SevenNet-0 (machine-learned potential) gives CMo2Si [P-6m2, no. 187] an average volume per atom of 13 A^3/atom. DFT (r2SCAN) predicts that F substituting for O (4-fold site) in Sr2ZrRuO6 [I4/m] (16.7% F) has a unit cell dimension a of 5.732 Å, a lattice parameter c of 8.168 Å, a ⟨d⟩ from the doped site to its 2 NNs of 2.206 Å and a ΔV_atom/V_atom of 2.846 %. MACE-MPA-0 (machine-learned potential) gives a neutral Ge-on-Te antisite (site 1 of 2) in Ge7SeTe6 [R3] (28-atom cell, from the pure elements) an E_f of 1.2 eV. EAM (force field) predicts that a neutral monovacancy (VAl) in fcc aluminum (pure-element reservoirs, 27-atom supercell) has an E_f of 0.7 eV. As measured, Al (fcc, Fm-3m) has a vacancy formation energy of 0.67 eV (weighted average of published experiments). DFT (r2SCAN) predicts that an Au-on-Ni substitution (AuNi) (site 5 of 5) in Ni5Pt3Si8 [Pm, no. 6] (1/10 substitution) (remark: doubtful: it includes the strain energy of another functional's geometry) has a ΔE_sub of 1.8 eV. DFT-PBE predicts that a (100)-oriented surface of MoTi [Cmmm, no. 65] (t_film = 4.8 Å) has an average nearest-neighbour interatomic distance of 2.583 Å, an extent of the slab's atomic coordinates along the surface normal of 3.015 Å and a closest atom–atom distance of 2.541 Å. PBEsol+D3 gives hexagonal gallium(II) telluride [P63/mmc, no. 194] a density of electronic states g(E) within roughly 0.2 eV on either side of the Fermi level of 0.027 states/eV per atom. DFT-PBEsol predicts that CuHfZr [I4mm, no. 107] has a unit cell dimension a of 3.159 Å, a lattice parameter c of 11.06 Å, a calculated density of 10.03 g/cm³, an average nearest-neighbour interatomic distance of 2.799 Å and a closest atom–atom distance of 2.767 Å. DFT-PBEsol gives a (100)-oriented surface of HfNTi [Pmn21, no. 31] (t_film = 7.8 Å) a density of electronic states g(E) within roughly 0.2 eV on either side of the Fermi level of 0.825 states/eV per atom. DFT-PBE predicts that a (010)-oriented surface of Al3AsPSb [Imm2, no. 44] (t_film = 4.1 Å) has a conduction band minimum below the vacuum level of 3.6 eV. hybrid DFT (HSE06) predicts that a neutral vacancy on the Se sublattice (VSe) in a sheet of tungsten diselenide (WSe2) (simulation box of 36 atoms) (remark: doubtful) has an E_vac − E_VBM of 5.5 eV. HSE06@PBE gives a (100)-oriented surface of ordered Si0.5Ge0.5 [Pmna, no. 53] (hydrogen-terminated film, 6.0 Å thick) a theoretical direct gap E_g,dir of 2.053 eV.